Calculated properties

Nb2MnCu9 [P4/mmm] / GGA-PBEsol (remark: not the ground state) / enthalpy of formation 0.28 eV atom⁻¹
Zr2Sn [P6_3/mmc] / GGA-PBEsol / bulk modulus 117 GPa
Ag6BiSbTe4Se4 [P1] / PET-MAD-S 1.6 (machine-learned potential) / minimum optical phonon frequency ω_min at the Γ point (imaginary modes negative) 12.04 1/cm
Pt5CuP [P4/mmm] / HSE12s / calculated bandgap energy 0.00 eV
MnAg3Zn4 [P4/mmm] / MACE-MPA-0 (machine-learned potential) / shear modulus (VRH average) 28.68 GPa / Hill-averaged Young's modulus 77.09 GPa / c11 123.7 GPa / c12 45.95 GPa / c13 76.77 GPa / c33 93.80 GPa
Mn3IrN [Pm-3m] / PBEsol+DMFT (remark: not the ground state) / calculated bandgap energy 0.00 eV
SiH4 [I-43m] / mBJ / median energy of optical excitations 11.47 eV
PNbO4 [C2/c] / LAK / calculated bandgap energy 2.64 eV
Ti2V2C3 [R3m] / GFN1-xTB (tight binding) / cell volume per atom 10.0 A^3/atom
Nb5MoCu4 [P4/mmm] / SevenNet-l3i5 (machine-learned potential) / bulk modulus 162 GPa
Ru3Ge [P6_3/mmc] / GGA-PBEsol / cell volume per atom 13.6 A^3/atom
Sr4CaZn [P4/mmm], biaxially strained by -2.4% in the (001) plane / HSE / calculated bandgap energy 0.00 eV
ZrPd2In5 [I4/mmm] / GGA-PBEsol / mass density 9.364 g/cc / mean nearest-neighbour (NN) spacing 2.828 Å / lattice constant a 4.389 Å / unit-cell parameter c 16.17 Å / average Pd-site bond length (12 nearest neighbors) 2.914 Å
La6MoO12 [R-3] / evGW0@r2SCAN / calculated direct band gap 4.508 eV
LaZrPt2Ge2 [P-3m1] / LDA / mean density of states in a window of roughly ±0.2 eV centred on E_F 0.502 states/eV per atom
TiBr2Cl [Amm2], biaxially strained by -0.5% in the (100) plane / HSE06+D3 / lattice constant a 5.882 Å / unit cell dimension b 11.38 Å / unit-cell parameter c 6.722 Å / mass density 3.588 g/cc / mean nearest-neighbour (NN) spacing 2.464 Å / shortest Br–neighbor distance in the first coordination shell 2.503 Å